Simulation summary

| formula | space group | functional | result |
|---|---|---|---|
| LiSbS2 | #156 | DFT-r2SCAN | E_f -0.68 eV atom⁻¹ |
| GaAlBN3 | Cm | DFT (LDA) | theoretical smallest direct gap 2.442 eV |
| HfPtNi2Si4 | #6 | DFT-PBEsol | theoretical density 9.023 g/cm^3; mean nearest-neighbour (NN) spacing 2.347 Å; cell parameter a 4.997 Å; length of lattice vector b 3.518 Å; c lattice constant 6.335 Å; angle between the a and c axes of the conventional cell 94.35 degrees |
| VMoN2 | #187 | MACE-MPA-0 (machine-learned potential) | E_f -0.67 eV atom⁻¹ |